Formula  Space group  Method  Highest thickness-shear piezoelectric coupling K² [%]  Maximum effective transverse piezoelectric coefficient e31,f [C/m²]  Energy-harvesting figure of merit FOM_max [GPa]
BaSrAg₂Te₂F₂  P4mm, #99  r²SCAN  0.4  0.15  0.19